| Formula | Space group | Theory | Remark | Result |
|---|---|---|---|---|
| Fe8B3C | P422 | PBEsol | - | bulk modulus 255 GPa |
| Ge<sub>2</sub>ZnS<sub>2</sub>Te | P3m1 | r2SCAN | doubtful: it relaxed to a cell whose proportions differ from the given one's by over 8% | calculated band gap 0.9 eV |